Computed values

a freestanding (0001)-oriented film of wurtzite ZnO (P63mc, 6 cation layers thick) (2×2 surface unit cell (36 Å²) with 4 each of OH⁻ and H⁺ adsorbed on the positive and negative sides, respectively) was studied in r²SCAN+rVV10 (remark: not checked against measurements; without spin, though a triplet is lower in r2SCAN+rVV10), where its polar displacement in the film's middle as a share of the bulk's (along the bulk's direction) equals 106 %, its polar displacement of the cations relative to the anions in the film's middle (in-plane magnitude) equals 0.001 Å and its polar displacement of the cations relative to the anions in the film's middle (toward the positive face) equals 0.660 Å.